Compound, Space group, Case, Theory, Remark, Result
SiGe (F-43m) with N on 3.12% of the Si sites (7.3×10²⁰ cm⁻³), -, "ordered alloy, periodic array of neutral dopants, at the undoped r2SCAN lattice, no spin-orbit coupling", r2SCAN, not checked against measurements, shift of the valence band edge on doping (aligned at the host's cores) -0.054 eV; spectral weight kept by the valence band edge 94 %; share of the valence band edge on N 1.9 %; shift of the conduction band edge on doping (aligned at the host's cores) 0.036 eV; spectral weight kept by the conduction band edge 63 %; share of the conduction band edge on N 2.8 %
"clean Si(001)-2×1, with its top layer of Ge", -, "reaction GaCH3(g) → GaCH3* (adsorption of a growth species), 2.36 nm² cell", r2SCAN+rVV10, -, shortest bond from the adsorbed Ga to the surface's Ge 2.45 Å; shortest bond from the adsorbed Ga to the surface's Si 2.89 Å; Hirshfeld charge of the adsorbed Ga atom 0.27 e; Hirshfeld charge of the adsorbed C atom -0.22 e
H/Si(001)-(2×1) (fully covered apart from the reacting sites), -, "band of the antisymmetric Ge-H stretch of GeH3 bonded to Ge (2 modes per cell) at the reacting site after the step GeH4(g) → GeH3* + H* (at the two atoms of one dimer (bare Si and bare Ge)), 2.4 nm² cell", PBEsol, the product may have lower forms, harmonic wavenumber (intensity-weighted mean) 2088 cm-1
"hydroxylated α-cristobalite SiO2(101) (single silanols, 4.9 OH/nm²)", -, "band of the umbrella of CH3 bonded to O (3 modes per cell) at the reacting site after the step O-H* + Hf(OMe)4 → O-Hf(OMe)3* + MeOH, 1.6 nm² cell", r2SCAN+rVV10, such values missed their lab check in r2SCAN+rVV10; the product may have lower forms, harmonic wavenumber (intensity-weighted mean) 1472 cm-1; harmonic wavenumber with D in place of H 1101 cm-1
metathesis reaction TaCl5 + Zn(C2H5)2 → Ta(C2H5)Cl4 + Zn(C2H5)Cl in the gas phase, -, -, CCSD(T)//ωB97X-D3(BJ), not checked against measurements, reaction enthalpy at 298 K -43.3 kJ/mol
φ-AgIn2, I4/mcm, -, RPBE, not checked against measurements, "product ρλ of resistivity and mean free path (constant mean free path, along a) 9.97 ×10⁻¹⁶ Ω m²; product ρλ of resistivity and mean free path (constant mean free path, along c) 11.2 ×10⁻¹⁶ Ω m²; product ρλ of resistivity and mean free path (constant mean free path, averaged over directions) 10.3 ×10⁻¹⁶ Ω m²"
amorphous InGaZnO4 of low density (4.75 g/cm³), -, "In atom (bonded to 5 O at 2.10 to 2.14 Å), defect-free, quenched sample 2", r2SCAN, "such values missed their lab check, which had only other elements; a learned potential made the glass", quadrupole coupling C_Q of ¹¹⁵In 171 MHz; field-gradient asymmetry η 0.85
"a 6-atom Mo cluster on TiN(111), with a full layer of F in the places of the next N", -, "lowest form found, unreacted with the surface", r2SCAN+rVV10, "this method missed its lab check; a larger cell may hold a lower, longer shape; rests on an intact structure that is metastable against reacting with the surface; an idealized termination", energy to split into adsorbed clusters of 4 and 2 atoms 5.19 eV
gaseous CuCp(thf), -, name: (cyclopentadienyl)(tetrahydrofuran)copper, ωB97X-D3(BJ), -, Hirshfeld charge on the Cu atom 0.31 e; Hirshfeld charge on the cyclopentadienyl ligand -0.48 e; Hirshfeld charge on the tetrahydrofuran ligand 0.16 e
bare cobalt(0001), -, "reaction Hf(NMe2)4 → C8H23HfN4* + H* (by C-H scission; Hf(NMe2)4 = tetrakis(dimethylamido)hafnium) at a full inhibitor layer of acetic acid (bound by AcOH → C2H3O2* + ½ H2; 6.8 per nm²), 1.47 nm² cell", rev-vdW-DF2//r2SCAN+rVV10, "not checked against measurements; the inhibitors move aside, over an unknown barrier", transition-state energy (relative to the separated reactants) 1.40 eV; activation barrier (from the adsorbed state) 1.96 eV
gas-phase dissociation Mo(allyl)(CO) → Mo(allyl) + CO, -, -, r2SCAN-D4//ωB97X-D3(BJ), not checked against measurements; a ground state's spin is unsure, bond dissociation energy at 0 K 1.85 eV
gas-phase dissociative electron attachment e⁻ + GeH3(NEtMe) → GeH3⁻ + NEtMe, -, -, PBE0-D3(BJ)//ωB97X-D3(BJ), not checked against measurements, thermochemical threshold energy at 0 K 1.26 eV
Heusler Cu2ZrAl, "Fm-3m, cubic", -, PBEsol, not checked against measurements, ballistic conductance per area (across the (001) plane) 0.579 ×10¹⁵ S/m²; ballistic conductance per area (across the (110) plane) 0.615 ×10¹⁵ S/m²; ballistic conductance per area (across the (111) plane) 0.652 ×10¹⁵ S/m²; ballistic conductance per area (mean over all planes) 0.619 ×10¹⁵ S/m²
clean (111) surface of iridium, -, "N atom (bonded to 2 C and Zr, and to Ir of the surface; one of 3 alike) of intact adsorbed ZrCp(NMe2)3, coverage 0.98 per nm²", r2SCAN on r2SCAN+rVV10 geometries, "at best metastable, as a reacted form is lower", "Bader charge of N (ground state) -1.17 e; Bader charge of N (with the core hole, counting its charge) -1.17 e; adsorbate's gain of Bader electrons with the core hole (which overstates the charge transfer) 0.68"
tetragonal (P42/nmc) ZrO2 co-doped with 12.5 at.% La and 12.5 at.% Nb (cation basis), -, "stress-free, one quasi-random Zr24La4Nb4O64 cell", r2SCAN+rVV10, not checked against measurements, shortest edge of the pseudocubic cell 5.161 Å; middle edge of the pseudocubic cell 5.173 Å; longest edge of the pseudocubic cell 5.243 Å
the gas-phase dissociative ionization e⁻ + SiCl3(OCH2CF3) → SiCl3 + OCH2CF3⁺ (rearranged) + 2 e⁻, -, -, ωB97M-V//ωB97X-D3(BJ), not checked against measurements, thermochemical threshold energy at 0 K 12.83 eV
tungsten-containing Σ = 3 (111)[1-10] symmetrical tilt (coherent twin) boundary in face-centred cubic Cu, -, "substituting for Cu, 1.51 solute atoms per nm²", r2SCAN + Landauer transport, this method missed its lab check on pure metals' clean boundaries; the solute hardly binds there; the solute's site lies off the boundary plane; may not be converged, specific resistance added to the clean boundary's 0.488 fΩ m²; specific resistance 0.513 fΩ m²; mean electron reflection probability 36.4 %; Landauer conductance per area 0.7095 ×10¹⁵ S/m²
C-doped polar orthorhombic Hf0.5Zr0.5O2 (Pca2₁) with C on 3.12% of cation sites, -, "stress-free, one quasi-random Zr16Hf15CO64 cell", HSE06 on r2SCAN+rVV10 geometries, not checked against measurements, calculated band gap (counting any defect levels) 5.31 eV
an isolated pair of neutral Ne and S atoms, -, "lowest electronic state found, spin-unrestricted", scalar-relativistic MP2, unlike r2SCAN's, net number of unpaired spins (0.15 Å apart) 0.00; net number of unpaired spins (0.2 Å apart) 0.00; net number of unpaired spins (0.25 Å apart) 0.00; net number of unpaired spins (0.3 Å apart) 0.00; net number of unpaired spins (0.35 Å apart) 0.00; net number of unpaired spins (1.8 Å apart) 0.00
AlCl(NC4H8)⁻ formation by gas-phase elimination of atomic Cl from AlCl2(NC4H8)⁻, -, ligand: pyrrolidino, ωB97M-V//ωB97X-D3(BJ), not checked against measurements, dissociation energy at 0 K 3.93 eV
CH3CHCH/TaSi2(10-12) (Si-terminated), -, -, rev-vdW-DF2, -, shortest bond from adsorbate C to surface Si 1.85 Å; shortest bond from adsorbate C to surface Ta 2.46 Å; C-H bond length within the adsorbate 1.10 Å; longest C-C bond length within the adsorbate 1.50 Å
amorphous In-Ga-Zn oxide (In:Ga:Zn = 1:4:1), -, "Ga atom (bonded to 5 O; to 4 O without the defect; 2.47 Å from the defect) at interstitial H (charge -1; as a hydroxyl; nearest metals Ga at 2.4 Å, Ga at 2.5 Å, In at 2.6 Å, Ga at 2.7 Å and In at 2.9 Å)", r2SCAN, "such values missed their lab check; a learned potential made the glass; metals trap two of the electrons, and in HSE06 such forms are almost never as stable as charge +1; includes a lasting rearrangement of the glass", quadrupole coupling C_Q of ⁷¹Ga -26.0 MHz; field-gradient asymmetry η 0.22
δ-ZnCl2(100), -, "reaction Zn* + 2 Cl* + 2 PMe3(g) → Zn vacancy + ZnCl2(PMe3)2(g) at a top Zn atom (originally bonded to 4 Cl), 1.82 nm² cell", HSE06-D3(BJ)//r2SCAN+rVV10, not checked against measurements, overall reaction energy per atom removed 0.43 eV
gas-phase reaction NbCl5 + HCOOH → Nb(HCOO)Cl4 + HCl, -, -, PW6B95-D3(BJ)//ωB97X-D3(BJ), the same calculation in ωB97M-V missed its lab check on transition metals' reaction enthalpies, reaction enthalpy at 298 K -11.1 kJ/mol